HSE12s gives Sb substituting for C (site 1 of 3) in Cu2C3S3 (P-1) (1 in 12) a density of states within about 0.4 eV of the Fermi level of 0.198 states/eV per atom.
LAK predicts that the tetragonal GaPt₂Ti₂Sb(110) surface (I4̄2d, No. 122) (10.7 Å film) (remark: doubtful: the gap is so narrow that the bands may be crossed or inverted) has a calculated smallest direct gap of 0.090 eV.
HSE06 hybrid DFT gives tetragonal ordered Hf₀.₂Zr₀.₄Ti₀.₄N (I4mm, No. 107) a density of states within about 0.2 eV of the Fermi level of 0.328 states/eV per atom.
HSE06 hybrid DFT gives tetragonal Al₂PtCo (P4/mmm, No. 123) (remark: doubtful: it includes the strain energy of another functional's geometry) an energy of mixing from CoAl and PtAl in the Pm-3m structure of 17.22 meV/atom.